DFT results

* rhombohedral TlAgO2(0001) slab (R-3m, No. 166), outermost layer half a plane of Ag, subsurface O: r²SCAN outer atoms move out from slab middle (Ag) -0.68 Å
* orthorhombic Y3Si2O8Cl(100) slab (Pnma, No. 62), outermost layer YO2, subsurface 2 O: r²SCAN outer atoms move out from slab middle (O) -0.02 Å, outer atoms move out from slab middle (Y) -0.46 Å
* monoclinic GeNTe(11-1) slab (C2/m, No. 12), outermost layer Te, subsurface Ge: r²SCAN+rVV10 outer atoms move out from slab middle (Te) 0.02 Å
* tetragonal ZrNbO4(100) slab (I4_1md, No. 109), outermost layer O, subsurface ZrNbO2: r²SCAN outer atoms move out from slab middle (O) -0.08 Å
* MgAu5Ga (P4/mmm), (112) surface, ending in 2 Au over MgAuGa: r²SCAN outer atoms move out from slab middle (Au) -0.02 Å
* MgHf2O5 (Cmcm), (001) surface, ending in half a plane of MgO over O: r²SCAN outer atoms move out from slab middle (Mg) -0.23 Å, outer atoms move out from slab middle (O) -0.13 Å
* K6CoS4 (P63mc), (11-20) surface, ending in K over KS: r²SCAN+rVV10 outer atoms move out from slab middle (K) -0.05 Å
* monoclinic NaOH(001) slab (P2_1/m, No. 11), outermost layer H, subsurface O: r²SCAN+rVV10 outer atoms move out from slab middle (H) 0.18 Å
* rhombohedral Ti5C4N(0001) slab (R-3m, No. 166), outermost layer half a plane of N, subsurface Ti: r²SCAN outer atoms move out from slab middle (N) -0.27 Å
* triclinic CuP10(100) slab (P-1, No. 2), outermost layer 4 P, subsurface 3 P: r²SCAN+rVV10 outer atoms move out from slab middle (P) 0.04 Å
* triclinic Gd2Zn(SO4)2(TeO3)2(011) slab (P-1, No. 2), outermost layer O, subsurface half a plane of S2O2, O, O and Gd: r²SCAN outer atoms move out from slab middle (O) -0.17 Å
* CaHg2 (P6/mmm), (0001) surface, ending in half a plane of Hg over Ca: r²SCAN outer atoms move out from slab middle (Hg) -0.30 Å
* orthorhombic BaNi2Al5(100) slab (Immm, No. 71), outermost layer BaNi2Al5, subsurface BaNi2Al5: r²SCAN outer atoms move out from slab middle (Ba) 0.33 Å, outer atoms move out from slab middle (Ni) -0.14 Å
* rhombohedral Ag6PtF12(11-20) slab (R-3, No. 148), outermost layer Ag, subsurface F, F, Ag and 2 F: r²SCAN outer atoms move out from slab middle (Ag) -1.11 Å
* MgCrO4 (Cmcm), (112) surface, ending in O over O, O and CrO: r²SCAN outer atoms move out from slab middle (O) 0.39 Å
* monoclinic CaV2O4(001) slab (P2_1/c, No. 14), outermost layer Ca, subsurface O: r²SCAN+U outer atoms move out from slab middle (Ca) -0.27 Å
* orthorhombic Mn3Ta2S8(010) slab (Pbam, No. 55), outermost layer S, subsurface Mn and S: r²SCAN outer atoms move out from slab middle (S) -0.01 Å
* rhombohedral Y3ZrO6(21-34) slab (R-3, No. 148), outermost layer Y, subsurface YO2, Y and Zr2O8: r²SCAN outer atoms move out from slab middle (Y) -0.21 Å
* orthorhombic TmRuGe(100) slab (Pnma, No. 62), outermost layer Tm, subsurface Ru: r²SCAN outer atoms move out from slab middle (Tm) -0.22 Å
* orthorhombic ScPdGa(100) slab (Pnma, No. 62), outermost layer Sc, subsurface Ga: r²SCAN outer atoms move out from slab middle (Sc) -0.29 Å
* tetragonal InGeSbO6(100) slab (P4_2nm, No. 102), outermost layer 2 O, subsurface O: r²SCAN outer atoms move out from slab middle (O) 0.17 Å
* RhSb (Pnma), (001) surface, ending in Sb over Rh: r²SCAN outer atoms move out from slab middle (Sb) 0.07 Å
* orthorhombic Na2Pd3O4(011) slab (Immm, No. 71), outermost layer Pd, subsurface O: r²SCAN outer atoms move out from slab middle (Pd) -0.19 Å
* orthorhombic ScCoGa2(001) slab (Cmcm, No. 63), outermost layer Ga, subsurface ScCo: r²SCAN outer atoms move out from slab middle (Ga) -0.03 Å
* triclinic CuC5N2H5I(011) slab (P-1, No. 2), outermost layer H, subsurface H and H: r²SCAN+rVV10 outer atoms move out from slab middle (H) -0.08 Å
* orthorhombic YRhB4(100) slab (Pbam, No. 55), outermost layer B, subsurface B and YRhB: r²SCAN outer atoms move out from slab middle (B) -0.31 Å
* triclinic Sr2CoWO6(01-2) slab (P-1, No. 2), outermost layer O, subsurface O: r²SCAN+U outer atoms move out from slab middle (O) -0.20 Å
* hexagonal Zr5Pb3S(10-10) slab (P6_3/mcm, No. 193), outermost layer Pb, subsurface Zr: r²SCAN outer atoms move out from slab middle (Pb) 0.14 Å
* orthorhombic Y3Pd(100) slab (Pnma, No. 62), outermost layer Y, subsurface Pd: r²SCAN outer atoms move out from slab middle (Y) -0.23 Å
* orthorhombic YbSb2S4(101) slab (Pnma, No. 62), outermost layer S, subsurface Sb: r²SCAN outer atoms move out from slab middle (S) 0.31 Å
* rhombohedral Sr2NBr(10-11) slab (R-3m, No. 166), outermost layer half a plane of Br, subsurface Sr: r²SCAN outer atoms move out from slab middle (Br) 0.26 Å
* monoclinic Y2Co(10-1) slab (C2/m, No. 12), outermost layer Y, subsurface Y and Co: r²SCAN outer atoms move out from slab middle (Y) -0.30 Å